DFT results

Hf2NiAl8 intermetallic in P4/mmm, #123, (001) facet, HfAl termination above 2 Al and HfAl | DFT-r2SCAN | work function Φ 4.1 eV
lanthanum cobalt silicide (LaCoSi3) in I4mm, #107, (101) facet, Si termination above Si and Co | DFT-r2SCAN | work function Φ 4.8 eV
gadolinium copper arsenide (GdCuAs2) in P4/nmm, #129, (100) facet, GdCuAs2 termination above GdCuAs2 | DFT-r2SCAN | work function Φ 3.9 eV
niobium chromium germanide (NbCrGe) in P-62m, #189, (11-21) facet, CrGe termination above Nb | DFT-r2SCAN | work function Φ 4.5 eV
ordered Ba0.5Ca1.5Zn in P4mm, #99, (101) facet, Zn termination above BaCa | DFT-r2SCAN | work function Φ 2.9 eV
Sr2CaMg intermetallic in P4mm, #99, (100) facet, SrMg termination above SrCa | DFT-r2SCAN | work function Φ 2.8 eV
RhSn4 in P3121, (10-11) surface, ending in 4 Sn over Sn | DFT-r2SCAN | work function Φ 4.3 eV
antiperovskite CdNNi3, (110) facet, 2 Ni termination above NiCdN | DFT-r2SCAN | work function Φ 4.5 eV
copper gallium vanadium oxide (Cu3GaV4O14) in P1, #1, (01-1) facet, 3 O termination above Cu, O and Cu | r²SCAN+U | work function Φ 6.1 eV
V6CrMn intermetallic in Amm2, #38, (100) facet, V3Mn termination above V3Cr | DFT-r2SCAN | work function Φ 4.5 eV
Y3ScAl4 intermetallic in P4/mmm, #123, (100) facet, 4 Al termination above Y3Sc | DFT-r2SCAN | work function Φ 4.0 eV
scandium nickel silicide (Sc3Ni2Si4) in Pnma, #62, (101) facet, Ni termination above Si | DFT-r2SCAN | work function Φ 4.3 eV
B2Mo5P in I4/mcm, #140, (101) facet, half a plane of P termination above Mo | DFT-r2SCAN | work function Φ 4.4 eV
Y2NiCu intermetallic in Amm2, #38, (001) facet, Y termination above Cu | DFT-r2SCAN | work function Φ 2.8 eV
TaW intermetallic in Cmmm, #65, (010) facet, TaW termination above TaW | DFT-r2SCAN | work function Φ 4.9 eV
Cu2TiAl intermetallic in Fm-3m, #225, (100) facet, TiAl termination above 2 Cu | DFT-r2SCAN | work function Φ 4.1 eV
skutterudite BaGe12Pt4, (100) facet, Ge (out of 4 Ge) termination above BaGe4, 4 Ge and 4 Pt | DFT-r2SCAN | work function Φ 3.9 eV
yttrium indium nitride (Y9In3N2) in P-3m1, #164, (10-10) facet, 2 Y termination above YInN, 2 Y and YInN | DFT-r2SCAN | work function Φ 3.2 eV
LaY4In5 intermetallic in P4/mmm, #123, (110) facet, LaY4In5 termination above LaY4In5 | DFT-r2SCAN | work function Φ 3.4 eV
SrIrIn6 intermetallic in Pmma, #51, (011) facet, In termination above In and SrIn2 | DFT-r2SCAN | work function Φ 3.7 eV
hafnium nickel phosphide (HfNi4P2) in P42/mnm, #136, (100) facet, Hf termination above Ni | DFT-r2SCAN | work function Φ 3.7 eV
barium silicide (Ba3Si4) in P42/mnm, #136, (100) facet, half a plane of Ba termination above Si | DFT-r2SCAN (remark: The ionisation energy lies outside the usual range, so it may be wrong) | work function Φ 1.6 eV
Heusler HoPd2Sn, (100) facet, HoSn termination above 2 Pd | DFT-r2SCAN | work function Φ 3.4 eV
lanthanum nickel oxide (La16Ni8O33) in I-4, #82, (101) facet, O termination above Ni4O4, O and O | DFT-r2SCAN | work function Φ 4.8 eV